{"formula": "Cu(110) (clean surface)", "case": "reaction aniline → NHPh* + H* (by N-H scission), supercell area 1.08 nm², p_gas = 10 Pa", "xc": "transition-state theory on rev-vdW-DF2//r2SCAN+rVV10", "remark": "this method missed its lab check on sticking probabilities; assumes that the H is carried off", "log10 of net reaction events per site per second at 150 °C, disregarding competing reactions": 0.8, "log10 of net reaction events per site per second at 250 °C, disregarding competing reactions": 0.7, "log10 of net reaction events per site per second at 350 °C, disregarding competing reactions": 0.6, "log10 of net reaction events per site per second at 450 °C, disregarding competing reactions": 0.4}
{"formula": "Hf₀.₅Zr₀.₅O₂ in space group Pca2₁ (No. 29)", "case": "(111) film, -3% biaxial strain, one Hf₁₆Zr₁₆O₆₄ SQS", "xc": "LDA", "remark": "not checked against measurements", "computed bandgap energy [eV]": 4.03}
{"formula": "beta-Si₃N₄", "sg": "P6₃/m, hexagonal", "case": "B on the Si site, charge state 0, total spin 1/2, point group approx. Cs", "xc": "HSE06", "spin population summed over all B atoms [electrons]": -0.01, "spin population summed over all N atoms [electrons]": 1.01, "spin population summed over all Si atoms [electrons]": 0.00}
{"formula": "4H-SiC", "case": "Pt interstitial defect, dopant-favourable growth limit, μ_Pt − μ_Pt(elemental) = -0.86 eV", "xc": "r2SCAN with HSE06 band edges", "remark": "a lower state may be missing; not checked against measurements", "formation energy E_f of the defect with charge +2 for a Fermi level at the top of the valence band [eV]": 7.29, "formation energy E_f of the defect with charge +1 for a Fermi level at the top of the valence band [eV]": 8.11, "formation energy E_f of the defect with charge 0 for a Fermi level at the top of the valence band [eV]": 9.26}
{"formula": "gas-phase reaction CoCp(CO) + SiF(OH)(OSiH3)2 → CoH(OSiF(OSiH3)2)Cp(CO)", "case": "second reactant: a molecular model of a silanol beside a fluoride; surface modeled: silica", "xc": "PBE0-D3(BJ)//ωB97X-D3(BJ)", "remark": "not checked against measurements; a species has a lower, rearranged form", "ΔH_rxn at 298 K [kJ/mol]": 19.7}
{"formula": "aqueous species VF₅(H₂O)²⁻", "case": "octahedral, S = 1", "xc": "B3LYP-D4/C-PCM with no outer waters", "maximum harmonic vibrational wavenumber [cm⁻¹]": 3825}
{"formula": "SiH₄* + Cl* → SiH₃* + HCl* on the Si-terminated PtSi(011) surface (b < a < c)", "xc": "RPBE//rev-vdW-DF2", "remark": "not checked against measurements", "reaction energy at infinite separation of the adsorbed species [eV]": 0.62}
{"formula": "the reaction cyclo[CH2CH2CH2CH2CH2CH]* → cyclo[CH2CH2CH2CH2CHCH]* + H* on Si-terminated Mo3Si(110)", "xc": "optB88-vdW//rev-vdW-DF2", "remark": "the same calculation in rev-vdW-DF2 missed its lab check", "reaction barrier measured from the adsorbed reactant [eV]": 1.26}
{"formula": "SiCl₂F₂ adsorbate on the silicon-terminated (112) face of tetragonal-phase WSi₂", "xc": "detailed balance with unit sticking on rev-vdW-DF2", "remark": "this method missed its lab check on binding energies", "log10 of the desorption rate constant in s⁻¹ at 200 °C": 13.1, "log10 of the desorption rate constant in s⁻¹ at 300 °C": 13.6, "log10 of the desorption rate constant in s⁻¹ at 400 °C": 13.8}
{"formula": "bixbyite In₂O₃", "sg": "Ia3̄, cubic", "case": "Sc on the In site, In site, CN = 6 (O), d_avg = 2.19 Å, M = 1 μB (q = +1), 0 μB (q = 0)", "xc": "HISS", "remark": "from an extrapolated curve; such values missed their lab check", "structural relaxation energy of the q = +1 state from the atomic positions of the q = 0 state [eV]": 1.09, "dimensionless Huang–Rhys coupling constant S for the defect relaxing in charge state +1 from its charge 0 geometry": 34}
{"formula": "InGaZnO₄ in the amorphous state", "case": "O atom (bonded to 3 In at 2.06 to 2.13 Å), defect-free quenched configuration #4", "xc": "r²SCAN", "remark": "such values missed their lab check; a learned potential made the glass", "¹⁷O quadrupole coupling C_Q (eQV_zz/h) [MHz]": 4.75, "quadrupolar asymmetry parameter ηQ": 0.41}
{"formula": "pristine monoclinic HfO₂(1̄11) slab after swapping 10.7 O atoms per nm² for 2 F atoms each", "case": "reaction O(surface) + F2(g) → 2 F(surface) + 1/2 O2(g), surface unit cell of 1.31 nm²", "xc": "r2SCAN+rVV10", "remark": "not checked against measurements; a rebuilt layer, which a real surface needn't reach", "mean reaction energy between zero coverage and this coverage [eV]": -4.83}